1. IGZO (P2/m, #10), nearest-neighbor O(i)–Hf(In) pair, Ga and Zn ordered in rows, charge 0, spin 1/2, on the In site with 6 O at a mean 2.19 Å, about Cs symmetry, nucleus: In with 6 O at 2.09 to 2.25 Å, 4.45 Å from the atom with the most spin, mean of 2 alike: PBEsol on HSE06 geometries (remark: this charge is never the stable one; the isotropic part lacks core polarization) ¹¹⁵In isotropic hyperfine constant 31.7 MHz, ¹¹⁵In dipolar hyperfine coupling T (A∥ = A_iso + 2T) 2.63 MHz
2. ligand redistribution NbI5(g) + BH3(g) → NbHI4(g) + BH2I(g): collision-limit rate theory on r²SCAN-D4//ωB97X-D3(BJ) (remark: not checked against measurements; no saddle was found, and the real rate may be far lower; one step's saddle wasn't found in DFT) log10 of an upper limit on the rate constant (cm³ molecule⁻¹ s⁻¹) at 100 °C in the high-pressure limit -9.5, log10 of an upper limit on the rate constant (cm³ molecule⁻¹ s⁻¹) at 200 °C in the high-pressure limit -9.4, log10 of an upper limit on the rate constant (cm³ molecule⁻¹ s⁻¹) at 300 °C in the high-pressure limit -9.3, log10 of an upper limit on the rate constant (cm³ molecule⁻¹ s⁻¹) at 400 °C in the high-pressure limit -9.2
3. aminated (001) surface of monoclinic HfO2, with 3.8 bridging NH2 and 3.8 bridging OH per nm², etch step *Hf + *NH2 + HCl(g) + H2O(g) → *Hf-Cl + H2O(g) + NH3(g) (HCl turning NH2 into NH3, with H2O as the proton's relay), A = 1.06 nm² per surface cell: ωB97M-V//r²SCAN+rVV10 (remark: not checked against measurements; a barrierless path may exist; a better way to the gas may need less; a lower path may exist; the barrier may be largely the molecule's release from another site; the surface is metastable, as it has a lower form) overall activation energy with desorption included, taken as the largest climb from any state to a later one 1.64 eV
4. single adatom of Cu on the W(110) substrate capped with one pseudomorphic Au layer: PBEsol (remark: not checked against measurements; the added element's arrangement is assumed) minimum activation energy for surface diffusion by hopping 0.361 eV, exchange diffusion barrier with a surface atom 0.829 eV
5. inward boron diffusion at TiSi2(111) (C54 phase, Si-terminated), axes a < b < c, 1.5 B atoms/nm², from its most stable site up to 2.15 Å deep to that 2.15 to 4.3 Å deep: rev-vdW-DF2 (remark: not checked against measurements; the clean surface is partly reconstructed) Ea (overall, without ZPE) 1.41 eV, ZPE(TS) − ZPE(IS) -0.02 eV, rate prefactor ν at 300 °C 8.4e+12 s⁻¹
6. hydroxylated α-Al2O3(0001) slab carrying 15.3 bridging OH groups per square nanometer of surface, N atom (in C12H30HfN3; bonded to 2 C and Hf; one of 3 alike) of the adsorbed product of the step O-H* + Hf(NEt2)4 → O-Hf(NEt2)3* + HNEt2, θ = 0.73 nm⁻²: r²SCAN on r²SCAN+rVV10 geometries (remark: the product may have lower forms) ground-state Bader charge of N -1.28 e, final-state Bader charge of N, including the core-hole charge -1.19 e, Bader electrons gained by the adsorbate upon core-hole creation (overestimates the charge transfer) 0.14, spread of the N 1s initial-state shifts across like atoms (highest minus lowest) 0.18 eV
7. 2 QL α-In2Se3 film (octahedral sides in, tetrahedral sides out) sheared from AbBcA BaCcB to AbBcA CbAaC stacking order, with +1% biaxial strain applied, stacking notation starts at the bottom, capitals mark anions: HSE06-D3(BJ) on r²SCAN+rVV10 geometries (remark: not checked against measurements) shift in the vacuum electrostatic potential step, Δ(V_above − V_below) -24.2 mV, switchable vertical polarization in 2D (half the absolute difference in areal dipole density between the two states) 0.107 pC/m
8. amorphous phase of In-Ga-Zn-O with 2:3:1 cation stoichiometry, Ga atom (bonded to 4 O; 3.98 Å from the defect) at an O vacancy holding one H (charge +1; as H on metal; the missing O was bonded to 2 In, 1 Ga and 1 Zn; nearest metals Ga at 1.8 Å, In at 2.1 Å, Zn at 2.5 Å, In at 2.5 Å and In at 3.6 Å): r2SCAN (remark: not checked against measurements; a learned potential made the glass; without the cell's charged background, about 0.2 eV higher per unit of positive charge; with the core hole its sign may differ) initial-state gallium 1s core-electron binding energy minus its mean value in the film without defects 0.25 eV, Ga 1s BE shift (initial state only, same atom, defective minus pristine) 0.14 eV